| Formula | Symmetry | Functional | L* | CIE 1976 a* coordinate | b* coordinate in CIELAB colour space | Chroma (C*ab) |
|---|---|---|---|---|---|---|
| Ca2Sn2Bi | P4/mbm | r²SCAN+rVV10 | 80 | -1 | 5 | 5 |
| Ti5NbRh4 | P4/mmm | r2SCAN | 75 | 3 | 1 | 3 |
| Ru2ZrIn | Fm-3m | r2SCAN | 74 | 12 | 2 | 12 |
| La4Ag3 | I4/mmm | r2SCAN | 81 | 0.00 | 6 | 6 |
| Y2MgAg6 | C2/m | r2SCAN | 76 | -2 | 3 | 3 |
| Mg3CuGa3Ge2 | P-62m | r2SCAN | 83 | 5 | -1 | 5 |
| BaZrPt | P4/nmm | r2SCAN | 69 | 9 | -2 | 9 |
| Fe3Co2 | P4/mmm | r2SCAN | 77 | 1 | 1 | 1 |